At the r2SCAN molecular dynamics level, the recoil ejection of SiCl from the surface of Si(111), with one H on each top Si atom, then modified (H replaced by Cl: 2.6 per nm²) (kick along the outward normal to the group SiCl as a whole, which has 3 Si-Si bonds to the surface and whose Si lies 2.08 Å below the highest atom, 1.15 nm² cell at 0 K, one trajectory after a recoil of 9.603 eV) shows a peak restoring force F_max on SiCl of 4.88 eV/Å, a vertical displacement of SiCl at maximum force of 1.18 Å, a θ of ejected SiCl (from the normal, on clearing the surface) of 1 °, a translational kinetic energy of SiCl parallel to the surface at the moment of escape of 0.00 eV, an internal kinetic energy E_kin,int of SiCl on clearing the surface of 0.24 eV and a kinetic energy E_k of the slab as the SiCl comes free of the surface of 1.32 eV.